DFT-r2SCAN gives NiPdCuZn (space group F-43m) a G-modulus of 54.4 GPa, a tensile modulus of 148 GPa, a Poisson's ratio ν of 0.36, a volumetric mass density of 9.82 g cm⁻³, a bulk modulus B of 175 GPa and an A^U of 3.3. DFT-r2SCAN predicts that Ag4IrY5 (space group P4/mmm, tetragonal) has an absorption cross section per unit volume of a small sphere in water from 400 to 700 nm of 30 μm²/μm³ and an absorption cross section per unit volume of a small sphere in water from 700 to 1350 nm of 8.3 μm²/μm³.